Computed values

Q: What does RPBE on rescaled PBEsol geometries give for a free-standing 0.2 nm thick (0001) film of Co in P63/mmc (1-atom-thick layer)?
A: The density of states at the Fermi level is 2.06 states/(eV atom).

Task: estimate the PBEsol result for randomly placed Nb atoms on Si sites in NbSi2 in P6222 (5.8 per 100 lattice sites, or 9% of the Si sites).
Answer: density of states at the Fermi level 0.41 states/(eV atom)

Q: What does r2SCAN give for a free-standing 1.04 nm diameter [111] nanowire of RhSi in P213 (54 atoms per unit cell, composition Rh27Si27) (remark: partly reconstructed from the ideal cut)?
A: The density of states at the Fermi level is 0.518 states/(eV atom).

Task: estimate the PBEsol result for randomly placed Zr vacancies in Al3Zr in Pm-3m (5.8 per 100 lattice sites, or 23% of the Zr sites).
Answer: density of states at the Fermi level 0.33 states/(eV atom)

Q: What does LDA on PBEsol geometries give for randomly placed Al atoms on Ta sites in Ta in Im-3m (defect-to-lattice-site ratio 3.0:100)?
A: The density of states at the Fermi level is 1.2 states/(eV atom).

Q: What does PBEsol + non-self-consistent spin-orbit coupling on rescaled r²SCAN geometries give for a free-standing 0.77 nm thick (100) film of Ir in Fm-3m (4 layers of atoms, upper face decorated with ordered fluorine adatoms at an areal density of 6.7 nm⁻²)?
A: The N(E_F) per atom of the conductor is 1.27 states/(eV atom).

Q: What does r²SCAN on PBEsol geometries give for W65C35 (amorphous) (melt-quench model) (remark: some light atoms bonded to each other; a learned potential made the glass)?
A: The density of states at the Fermi level is 0.44 states/(eV atom).

Task: estimate the LDA on PBEsol geometries result for randomly placed Si atoms on Ni sites in NiSi2 in Fm-3m (Ni-site fraction 36%, overall site fraction 12.1/100) (remark: the lattice partly rebuilt itself on relaxing; a cell changed shape, which a film might not allow).
Answer: density of states at the Fermi level 0.31 states/(eV atom)

Task: estimate the PBEsol on rescaled r²SCAN geometries result for a free-standing 0.68 nm thick (110) film of MoSi2 in I4/mmm (3 layers of atoms, upper face decorated with ordered oxygen adatoms at an areal density of 5.6 nm⁻²).
Answer: N(E_F) per atom of the conductor 0.397 states/(eV atom)

Q: What does PBEsol on rescaled r²SCAN geometries give for a free-standing 0.62 nm diameter [110] nanowire of CuAl2 in I4/mcm (18 atoms per repeat, as Al12Cu6) (remark: run without spin, though it may be magnetic)?
A: The density of states at the Fermi level is 0.645 states/(eV atom).

Task: estimate the RPBE on rescaled r²SCAN geometries result for a free-standing 0.75 nm thick (100) film of RuAl in Pm-3m (5 atomic layers, both faces Al-terminated, with 5.6 O atoms/nm² adsorbed in an ordered layer on the top face).
Answer: N(E_F) per atom of the conductor 0.527 states/(eV atom)

Task: estimate the PBEsol result for randomly placed Ir vacancies in IrAl in Pm-3m (11.8 per 100 lattice sites, or 24% of the Ir sites).
Answer: density of states at the Fermi level 0.24 states/(eV atom)

Task: estimate the LDA on PBEsol geometries result for randomly placed Al atoms on V sites in Al3V in I4/mmm (D0₂₂ structure, 6.2 defects per 100 lattice sites, i.e. 25% of the V sublattice).
Answer: density of states at the Fermi level 0.37 states/(eV atom)

Q: What does r²SCAN on PBEsol geometries give for randomly placed Mo atoms on Al sites in AlMo3 in Pm-3n (Al-site fraction 48%, overall site fraction 12.0/100)?
A: The density of states at the Fermi level is 0.57 states/(eV atom).

Task: estimate the PBEsol on rescaled r²SCAN geometries result for a free-standing 0.86 nm diameter [010] nanowire of PtSi in Pnma (14 atoms per unit cell, composition Pt7Si7) (remark: partly reconstructed from the ideal cut).
Answer: density of states at the Fermi level 0.399 states/(eV atom)

Task: estimate the r²SCAN on PBEsol geometries result for antisite disorder in Al3Ti in I4/mmm (tetragonal D022, degree of long-range order 0.00 on a scale from 0 for random to 1 for ordered) (remark: a cell changed shape, which a film might not allow).
Answer: density of states at the Fermi level 0.58 states/(eV atom) and excess energy per atom over the defect-free crystal 0.228 eV atom⁻¹

Task: estimate the PBEsol on rescaled r²SCAN geometries result for a free-standing 0.23 nm thick (10-10) film of Ru in P63/mmc (slab of 2 atomic layers cleaved to leave Ru 0.78 Å above the underlying plane on each face) (remark: the relaxation wasn't fully converged).
Answer: density of states at the Fermi level 1.53 states/(eV atom)

Q: What does RPBE on rescaled r²SCAN geometries give for a free-standing 1.91 nm thick (100) film of NTi in Fm-3m (9 monolayers)?
A: The density of states at the Fermi level is 0.417 states/(eV atom).

Q: What does PBEsol give for randomly placed Co atoms on Al sites in AlCo in Pm-3m (6.1 per 100 lattice sites, i.e. 12% of the Al sublattice, ferromagnetic initialization)?
A: The density of states at the Fermi level is 0.73 states/(eV atom).

Task: estimate the PBEsol on rescaled r²SCAN geometries result for a free-standing 1.56 nm diameter [0001] nanowire of MoP in P-6m2 (42 atoms per repeat, as Mo21P21) (remark: functionals differ widely on its moments; its moments gain little, and may vanish with more k-points).
Answer: density of states at the Fermi level 0.769 states/(eV atom)

Task: estimate the PBEsol + non-self-consistent spin-orbit coupling on rescaled r²SCAN geometries result for a free-standing 0.75 nm diameter [111] nanowire of PtAl in P213 (26 atoms per repeat, as Al13Pt13) (remark: partly reconstructed from the ideal cut).
Answer: density of states at the Fermi level 0.400 states/(eV atom)

Q: What does LDA on PBEsol geometries give for randomly placed interstitial C atoms in NiSi in Pnma (3.1 per 100 host lattice sites, initially placed at the site picked by a machine-learned interatomic potential) (remark: the interstitials may not be on their most stable site; many defects may have changed form on relaxing)?
A: The density of states at the Fermi level is 0.30 states/(eV atom).

Q: What does RPBE on rescaled r²SCAN geometries give for a free-standing 1.28 nm diameter [001] nanowire of Si2W in I4/mmm (75 atoms per unit cell, composition W25Si50)?
A: The density of states at the Fermi level is 0.483 states/(eV atom).

Task: estimate the r2SCAN result for a free-standing 1.16 nm thick (100) film of Nb in Im-3m (7 atomic layers).
Answer: density of states at the Fermi level 1.05 states/(eV atom)